First-principles data

- rhombohedral In1 Te2 Y1 (space group R-3m): r2SCAN+rVV10 modulus of elasticity in shear 22 GPa, elastic modulus (E) 54 GPa
- monoclinic N2 O9 Ti7 (space group C2/m): r2SCAN modulus of elasticity in shear 90 GPa, elastic modulus (E) 231 GPa
- tetragonal Al7 Hf3 Si2 (space group I-4m2): r2SCAN modulus of elasticity in shear 102 GPa, elastic modulus (E) 238 GPa
- hexagonal Ca1 Si1 Zn1 (space group P6₃/mmc): r2SCAN modulus of elasticity in shear 50 GPa, elastic modulus (E) 117 GPa
- tetragonal Co4 Fe4 Ga2 Ti1 Zn1 (space group I-4m2): r2SCAN modulus of elasticity in shear 56 GPa, elastic modulus (E) 147 GPa
- orthorhombic Pd1 S1 Se1 (space group Pca2₁): r2SCAN+rVV10 modulus of elasticity in shear 23 GPa, elastic modulus (E) 60 GPa
- monoclinic B1 Cu1 F5 (space group P2₁/c): r2SCAN modulus of elasticity in shear 13 GPa, elastic modulus (E) 31 GPa
- PmAl2Ge2 (space group P-3m1): PBEsol modulus of elasticity in shear 37 GPa, elastic modulus (E) 96 GPa
- trigonal Hf1 Li2 Mg1 Nb2 O18 W3 (space group P3): r2SCAN modulus of elasticity in shear 57 GPa, elastic modulus (E) 145 GPa
- monoclinic Bi3 Co2 Nb1 O9 (space group P2₁/c): r2SCAN+U modulus of elasticity in shear 52.8 GPa, elastic modulus (E) 138 GPa
- ζ-vanadium pentoxide: r2SCAN+rVV10 modulus of elasticity in shear 40 GPa, elastic modulus (E) 101 GPa
- tetragonal Cu3 Pd2 (space group I4/mmm): r2SCAN modulus of elasticity in shear 45 GPa, elastic modulus (E) 125 GPa
- rhombohedral H1 Mo1 S1 (space group R3m): r2SCAN modulus of elasticity in shear 24 GPa, elastic modulus (E) 62 GPa
- monoclinic NiO₂ (nickel dioxide) (space group C2/m): r2SCAN modulus of elasticity in shear 84 GPa, elastic modulus (E) 212 GPa
- Zn2InOF5 (space group P21): r2SCAN+rVV10 modulus of elasticity in shear 31 GPa, elastic modulus (E) 83 GPa
- monoclinic Hf3 S12 Sn5 (space group Pm): r2SCAN+rVV10 modulus of elasticity in shear 21 GPa, elastic modulus (E) 51 GPa